1. diamond (C), substitutional Zr, net spin 1 μB at charge +1 and 0 μB at charge 0: HISS (remark: such values missed their lab check) photoluminescence linewidth at 0 K for recombination of a conduction-band electron with the defect in charge state +1 0.31 eV, PL FWHM (0 K, hole capture, initial charge 0) 0.32 eV
2. baddeleyite-type HfO2, pair made of an O vacancy defect and a N-for-O substitution, on the O site with 3 Hf neighbours at a mean 2.08 Å and the O site with 3 Hf neighbours at a mean 2.08 Å, net spin 0 μB at charge +3 and 1 μB at charge +2, in a metastable form at charge +2: HSE06 (remark: one charge is never the lowest (negative U); the host also self-traps holes; such values missed their lab check) PL FWHM (0 K, hole capture, initial charge +2) 0.51 eV
3. wurtzite GaN (P63mc), Ca on Ga's site next to a vacancy of Ga, net spin 0 μB at charge 0 and 1 μB at charge -1: HSE06 (remark: such values missed their lab check) PL FWHM (0 K, hole capture, initial charge -1) 0.48 eV
4. indium phosphide InP, Ni-for-In substitution, net spin 3 μB at charge 0 and 2 μB at charge -1: r2SCAN (remark: such values missed their lab check) photoluminescence linewidth at 0 K for recombination of a conduction-band electron with the defect in charge state 0 0.12 eV, PL FWHM (0 K, hole capture, initial charge -1) 0.12 eV
5. aluminum nitride AlN, pair made of a N vacancy defect and a B-for-Al substitution, net spin 0 μB at charge +1 and 1 μB at charge 0: r2SCAN (remark: such values missed their lab check) PL FWHM (0 K, hole capture, initial charge 0) 0.67 eV
6. magnesium oxide MgO, Ag-for-Mg substitution, net spin 1 μB at charge +2 and 2 μB at charge +1: DD-r2SCAN (remark: such values missed their lab check) photoluminescence linewidth at 0 K for recombination of a conduction-band electron with the defect in charge state +2 0.79 eV
7. zinc oxide ZnO, pair made of the H interstitial and a N-for-O substitution, net spin 1 μB at charge +3 and 0 μB at charge +2: HSE06 (remark: one charge is never the lowest (negative U); the pair isn't bound at some charges; such values missed their lab check) photoluminescence linewidth at 0 K for recombination of a conduction-band electron with the defect in charge state +3 0.53 eV
8. diamond cubic Si (Fd-3m), Ge on Si's site next to Zn on Si's site, net spin 2 μB at charge 0 and 1 μB at charge -1: r2SCAN (remark: the spin is unsure; depends on the cell's size; such values missed their lab check) photoluminescence linewidth at 0 K for recombination of a conduction-band electron with the defect in charge state 0 0.07 eV
9. 3C-SiC, Mg-for-Si substitution, net spin 2 μB at charge 0 and 1 μB at charge -1: HISS (remark: such values missed their lab check) photoluminescence linewidth at 0 K for recombination of a conduction-band electron with the defect in charge state 0 0.43 eV, PL FWHM (0 K, hole capture, initial charge -1) 0.39 eV
10. monoclinic ZrO2 (P21/c), C on O's site, on the O site with 3 Zr neighbours at a mean 2.09 Å, net spin 0 μB at charge +4 and 1 μB at charge +3: HISS (remark: it has rearranged away from the named sites; such values missed their lab check) photoluminescence linewidth at 0 K for recombination of a conduction-band electron with the defect in charge state +4 0.59 eV
11. beta-Si3N4 (P63/m), C on Si's site next to Hf on Si's site, net spin 0 μB at charge 0 and 1 μB at charge -1: HISS (remark: such values missed their lab check) photoluminescence linewidth at 0 K for recombination of a conduction-band electron with the defect in charge state 0 0.53 eV, PL FWHM (0 K, hole capture, initial charge -1) 0.67 eV
12. alpha-quartz SiO2 (P3221), Tc-for-Si substitution, net spin 4 μB at charge -1 and 3 μB at charge -2: r2SCAN (remark: such values missed their lab check) PL FWHM (0 K, hole capture, initial charge -2) 0.56 eV
13. zinc-blende SiGe, pair made of a Ge vacancy defect and a B-for-Ge substitution, an ordered alloy, net spin 0 μB at charge -1 and 1 μB at charge -2, in a metastable form at charge -1: DD-r2SCAN (remark: the same atoms are lower as another defect; the spin is unsure; the pair isn't bound at some charges; such values missed their lab check) photoluminescence linewidth at 0 K for recombination of a conduction-band electron with the defect in charge state -1 0.11 eV, PL FWHM (0 K, hole capture, initial charge -2) 0.13 eV
14. hafnium zirconium oxide HfZrO4 (Pc), pair made of an O vacancy defect and a Si-for-Hf substitution, on the O site with 2 Hf + 2 Zr neighbours at a mean 2.19 Å, net spin 1 μB at charge +1 and 0 μB at charge 0, in a metastable form at charge 0: DD-r2SCAN (remark: one charge is never the lowest (negative U); the host also self-traps holes; such values missed their lab check) PL FWHM (0 K, hole capture, initial charge 0) 0.50 eV
15. Si2N2O (Cmc21), Sb-for-Si substitution, net spin 1 μB at charge -2 and 0 μB at charge -3, in a metastable form at charge -2: HISS (remark: one charge is never the lowest (negative U); the same atoms are lower as another defect; such values missed their lab check) PL FWHM (0 K, hole capture, initial charge -3) 0.57 eV
16. alpha-Al2O3, As-for-O substitution, net spin 1 μB at charge 0 and 0 μB at charge -1: DD-r2SCAN (remark: such values missed their lab check) photoluminescence linewidth at 0 K for recombination of a conduction-band electron with the defect in charge state 0 0.73 eV, PL FWHM (0 K, hole capture, initial charge -1) 0.72 eV
17. beta-Ga2O3 (C2/m), pair made of an O vacancy defect and a C-for-O substitution, on the O site with 3 Ga neighbours at a mean 1.91 Å and the O site with 4 Ga neighbours at a mean 2.01 Å, net spin 1 μB at charge +1 and 0 μB at charge 0, in a metastable form at charge 0: HISS (remark: one charge is never the lowest (negative U); the host also self-traps holes; such values missed their lab check) PL FWHM (0 K, hole capture, initial charge 0) 0.59 eV
18. rhombohedral LaAlO3, Sb-for-Al substitution, net spin 1 μB at charge +1 and 0 μB at charge 0: HSE06 (remark: one charge is never the lowest (negative U); such values missed their lab check) PL FWHM (0 K, hole capture, initial charge 0) 0.56 eV
19. rutile GeO2 (P42/mnm), Mo on Ge's site, net spin 0 μB at charge +2 and 1 μB at charge +1: HISS (remark: such values missed their lab check) photoluminescence linewidth at 0 K for recombination of a conduction-band electron with the defect in charge state +2 0.60 eV
20. gallium phosphide GaP, P self-interstitial, net spin 0 μB at charge +1 and 1 μB at charge 0, in a metastable form at charge +1: HISS (remark: such values missed their lab check) photoluminescence linewidth at 0 K for recombination of a conduction-band electron with the defect in charge state +1 0.12 eV, PL FWHM (0 K, hole capture, initial charge 0) 0.14 eV
21. gallium arsenide GaAs, Rh-for-Ga substitution, net spin 2 μB at charge 0 and 3 μB at charge -1: HISS (remark: the spin is unsure; such values missed their lab check) photoluminescence linewidth at 0 K for recombination of a conduction-band electron with the defect in charge state 0 0.13 eV
22. InGaZnO4 (P2/m), Hf on In's site next to interstitial O, with its cations ordered, on the In site with 6 O neighbours at a mean 2.19 Å, net spin 1 μB at charge +2 and 0 μB at charge +1: DD-r2SCAN (remark: such values missed their lab check) photoluminescence linewidth at 0 K for recombination of a conduction-band electron with the defect in charge state +2 0.57 eV
23. cubic Y2O3 (Ia-3), Sn on Y's site, on the Y site with 6 O neighbours at a mean 2.28 Å, net spin 1 μB at charge -2 and 0 μB at charge -3: HSE06 (remark: one charge is never the lowest (negative U); the host also self-traps holes; such values missed their lab check) PL FWHM (0 K, hole capture, initial charge -3) 0.47 eV
24. zinc-blende AlAs (F-43m), Cr on Al's site, net spin 3 μB at charge 0 and 4 μB at charge -1: HSE06 (remark: such values missed their lab check) photoluminescence linewidth at 0 K for recombination of a conduction-band electron with the defect in charge state 0 0.14 eV, PL FWHM (0 K, hole capture, initial charge -1) 0.15 eV